Calculated properties

Task: estimate the DFT-r2SCAN result for monoclinic Al3Au5Ag2 in C2/c.
Answer: mean net atomic charge of Ag from Bader analysis 0.07 e, mean net atomic charge of Au from Bader analysis -1.12 e and mean net atomic charge of Al from Bader analysis 1.82 e

Task: estimate the r²SCAN+rVV10 result for monoclinic Ni2Ba in P2_1/m.
Answer: product of resistivity and electron mean free path along the least favourable axis 71.0 ×10⁻¹⁶ Ω m² and spin polarization of the current 39 %

Task: estimate the r²SCAN + spin-orbit coupling result for rhombohedral KZn2BO3Br2 in R32.
Answer: spin-orbit-induced spin splitting in the valence band 1 meV and conduction-band spin splitting 0.00 meV

Q: What does DFT-r2SCAN give for tetragonal MgSc2YC in P4/mmm?
A: The mean Bader basin volume V_Bader of Y is 19.3 Å3, the mean Bader basin volume V_Bader of Sc is 14.7 Å3, the mean Bader basin volume V_Bader of Mg is 36.9 Å3 and the mean Bader basin volume V_Bader of C is 20.8 Å3.

Task: estimate the DFT-r2SCAN result for cubic Be3Cd4Si3O12Se in P-43n.
Answer: principal EFG component V_zz at the Se site 0.00 ×10²¹ V/m²

Q: What does r²SCAN+U give for monoclinic MoNa3F7 in Cm?
A: The electron effective mass at 3° from the normal to the bc plane is 6.0 m_0, the b-axis electron effective mass is 9.7 m_0 and the electron effective mass in a direction tilted 3 degrees from the c axis is 22 m_0.

Task: estimate the DFT-r2SCAN result for tetragonal Zr12HfMg3 in P4/mmm.
Answer: formation energy 0.04 eV/atom

Task: estimate the DFT-r2SCAN result for rhombohedral CuCo2Y in R3m.
Answer: g(E_F) 0.49 per eV per atom